crystal, symmetry, system, functional, result
V2W, P-3m1, -, DFT-r2SCAN, product of resistivity and electron mean free path in the ab plane 5.586 10⁻¹⁶ Ω m²; c-axis resistivity scaling figure of merit (ρ0λ) 6.110 10⁻¹⁶ Ω m²
AlYSn2, "I4/mmm, #139", on the lattice of MgYSn2, DFT-r2SCAN, product of resistivity and electron mean free path in the ab plane 12.80 10⁻¹⁶ Ω m²; c-axis resistivity scaling figure of merit (ρ0λ) 18.75 10⁻¹⁶ Ω m²
ZrPtPdZn, "I-4m2, #119", -, DFT-PBEsol, product of resistivity and electron mean free path in the ab plane 34.02 10⁻¹⁶ Ω m²; Poisson's ratio (Hill) 0.375
SrPdCd4, "P-6m2, #187", -, DFT-PBEsol, product of resistivity and electron mean free path in the ab plane 14.26 10⁻¹⁶ Ω m²; c-axis resistivity scaling figure of merit (ρ0λ) 9.204 10⁻¹⁶ Ω m²; Poisson's ratio (Hill) 0.334; vL (polycrystal) 3.483 km s⁻¹; isotropic aggregate VS 1.739 km s⁻¹; ΘD (elastic) 205.2 K
HfTaAg, P4/nmm, -, DFT-PBEsol, product of resistivity and electron mean free path in the ab plane 8.092 10⁻¹⁶ Ω m²; c-axis resistivity scaling figure of merit (ρ0λ) 17.34 10⁻¹⁶ Ω m²; Poisson's ratio (Hill) 0.319; vL (polycrystal) 4.080 km s⁻¹; isotropic aggregate VS 2.103 km s⁻¹; ΘD (elastic) 265.8 K
Cu2AgB, "R3m, #160", on the lattice of Pd2AgB, DFT-r2SCAN, product of resistivity and electron mean free path in the ab plane 9.536 10⁻¹⁶ Ω m²; c-axis resistivity scaling figure of merit (ρ0λ) 12.37 10⁻¹⁶ Ω m²
MgLaCuAu, "R3m, #160", on the lattice of MgLaPtAu, DFT-PBEsol, product of resistivity and electron mean free path in the ab plane 9.545 10⁻¹⁶ Ω m²; c-axis resistivity scaling figure of merit (ρ0λ) 23.99 10⁻¹⁶ Ω m²
scandium monoantimonide, "P6_3/mmc, #194", at 2 GPa, DFT-r2SCAN, product of resistivity and electron mean free path in the ab plane 46.77 10⁻¹⁶ Ω m²; c-axis resistivity scaling figure of merit (ρ0λ) 69.61 10⁻¹⁶ Ω m²
ScAgSn, P-6m2, on the lattice of ScAgGa, DFT-r2SCAN, product of resistivity and electron mean free path in the ab plane 16.90 10⁻¹⁶ Ω m²; c-axis resistivity scaling figure of merit (ρ0λ) 10.28 10⁻¹⁶ Ω m²
LaYGa2, P4/mmm, -, DFT-r2SCAN, product of resistivity and electron mean free path in the ab plane 17.17 10⁻¹⁶ Ω m²; c-axis resistivity scaling figure of merit (ρ0λ) 29.11 10⁻¹⁶ Ω m²
copper, -, -2% uniaxial strain along [001], DFT-PBEsol, "product of resistivity and electron mean free path in the ab plane 6.468 10⁻¹⁶ Ω m²; c-axis resistivity scaling figure of merit (ρ0λ) 6.552 10⁻¹⁶ Ω m²; strain energy 0.713 meV per atom; uniaxial stress (+ tensile, − compressive) -1.217 GPa"
TiPtAl2, "P4/mmm, #123", on the lattice of TiNiAl2, DFT-r2SCAN, product of resistivity and electron mean free path in the ab plane 18.39 10⁻¹⁶ Ω m²; c-axis resistivity scaling figure of merit (ρ0λ) 17.72 10⁻¹⁶ Ω m²